Calculated properties

[rev-vdW-DF2] solid Al2(NHtBu)2(NMe2)4, P21/c phase, molecular solid, 2 formula units in each primitive cell: lowest non-acoustic phonon frequency at the Gamma point = 22 cm⁻¹